- Nb1 O6 Sc1 Sr2 in C2/m, +2.4% [001]/[010] shear strain: r2SCAN meta-GGA (remark: without LO-TO splitting) highest optical phonon frequency at Γ 819 cm⁻¹
- Cu1 S3 Y2 in P-3m1: TM heat of formation -1.58 eV/atom
- MgScZr in P3m1: HSE12 density of electronic states g(E) within roughly 0.2 eV on either side of the Fermi level 0.620 states/eV per atom, Voigt–Reuss–Hill shear modulus 39.33 GPa, Young's modulus (Voigt–Reuss–Hill average) 96.76 GPa, C11 123.1 GPa, C12 41.65 GPa, C13 15.33 GPa
- K3NaH2O2Cl2 in Pm: MACE-MPA-0 (machine-learned potential) Voigt–Reuss–Hill shear modulus 7.37 GPa, Young's modulus (Voigt–Reuss–Hill average) 19.45 GPa, maximum zone-centre vibrational frequency of the computational cell 3655 cm⁻¹, mixing enthalpy with respect to P21/m K2HOCl and P21/m Na2HOCl 10.74 meV/atom, Poisson's ratio (Voigt–Reuss–Hill average) 0.320, longitudinal wave speed c_L in a polycrystal 3.771 km/s